Calculated properties

Within DFT (r2SCAN), orthorhombic RhPtZn₆ (Pmm2, no. 25) is found to have a η of the EFG at Rh of 0.24, a Vzz(Pt) of 5.90 ×10²¹ V/m² and a η of the EFG at Pt of 0.74.
Within hybrid DFT (HSE06), an interstitial chlorine atom in non-crystalline Hf₁₈.₁₈La₁₈.₁₈O₆₃.₆₄ (site-averaged) (remark: this method failed its lab check; a learned potential made the glass) is found to have an acceptor ionization energy (−1/0) of 0.90 eV and a (−1/0) charge transition level below the CBM of 4.43 eV.
orthorhombic CaTaNb₂O₈ (Cmmm, no. 65) was studied in DFT (r2SCAN), where its η of the EFG at Ta equals 0.96.
orthorhombic La₄Ir (Cmce, no. 64) was studied in DFT (r2SCAN), where its Vzz(Ir) equals 6.13 ×10²¹ V/m², its η of the EFG at Ir equals 0.50, its size of the Ir NMR quadrupolar coupling CQ equals 121 MHz and its highest NQR transition frequency for Ir equals 63.0 MHz.
Ga2TiO5 (C2/c) (at 300 K) was studied in DFT (r2SCAN), where its lattice thermal conductivity κL equals 2.7 W/(m·K), its κL (isotopically pure) equals 2.7 W/(m·K), its lattice thermal conductivity of a polycrystal with 100 nm grains equals 2.5 W/(m·K), its phonon thermal diffusivity equals 0.89 mm²/s and its specific-heat-weighted anharmonic phonon linewidth in percent of frequency equals 5.4.
hexagonal Cr₄GaGeC₂ (P-6m2, no. 187) was studied in r2SCAN + SOC, where its local orbital moment on Ge for spin quantisation along the c axis equals 0.004 μ_B and its orbital contribution to the Ge magnetic moment with spins oriented along the a axis equals 0.000 μ_B.
Within r2SCAN+rVV10, Au-197 Moessbauer spectrometry of monoclinic BaPtAuSb₂ (P2₁/m, no. 11) is found to have an Au Mössbauer ΔEQ of -0.63 mm/s, a Vzz(Au) of -5.50 ×10²¹ V/m² and a η of the EFG at Au of 0.74.
Al on Hf's site in Hf3ZrO8 (I-42m) (site 2a at 0 0 0, in the growth that favours it most) was studied in r2SCAN with HSE06 band edges, where its formation energy E_f of the defect with charge +1 for a Fermi level at the top of the valence band equals 0.47 eV.
Within r2SCAN + SOC, orthorhombic Na₂FeO₄ (Cmcm, no. 63) is found to have a magnetocrystalline anisotropy constant of 0.0019 MJ/m³ and an E_MAE of 0.0011 meV per magnetic atom.
rhombohedral Ba₂FeIr₃O₁₂ (R-3m, no. 166) was studied in DFT (r2SCAN), where its total spin moment M_spin with spin–orbit coupling (SOC) equals 0.15 μB per formula unit.
monoclinic WO₃ (P2₁/c, no. 14) was studied in DFT (r2SCAN), where its electron polaron mass equals 0.74 m0.
Within r2SCAN + SOC, orthorhombic BaLaAgSeS₂ (Cmcm, no. 63) is found to have a thermoelectric power of the undoped crystal at 900 K with density-of-states scattering of -796 μV/K.
TbBr (R-3m) was studied in r2SCAN+rVV10, where its nearest-neighbour Tb–Br distance equals 2.90 angstrom.
Ag2MoI4O14 (C2/c) (on the r2SCAN structure) was studied in G0W0@PBE, where its computed minimum direct band gap equals 4.00 eV.
Ir-193 Moessbauer spectrometry of monoclinic IrO₂H₅Cl₆ (C2/c, no. 15) was studied in r2SCAN+rVV10, where its Ir Mössbauer ΔEQ equals 4.37 mm/s, its Vzz(Ir) equals 26.4 ×10²¹ V/m² and its η of the EFG at Ir equals 0.67.
rhombohedral LaAu₃Te₃ (R-3, no. 148) was studied in r2SCAN+rVV10, where its Vzz(Au) equals 19.5 ×10²¹ V/m² and its η of the EFG at Au equals 0.66.